DFT results

We ran AM05 on KNiS2 (C2/c) and found that its cell volume per atom is 22.2 A^3/atom.
When a neutral V(Zr) center in hafnium zirconium oxide (HfZrO4) (P-42_1m) (simulation box of 24 atoms) is calculated with PBEsol, the calculated energy gap between occupied and unoccupied states is 0.033 eV.
We ran r2SCAN on a neutral O(i) center in molybdenum nitride (MoN) (P3m1) (36-atom host supercell, Mo-rich regime) (remark: doubtful: it includes the strain energy of another functional's geometry) and found that its E_form is 4.23 eV.
When a sheet of InGaS2 (R3m) (1 layer) is calculated with HSE06@PBE (remark: doubtful), the ionisation energy is 7.07 eV.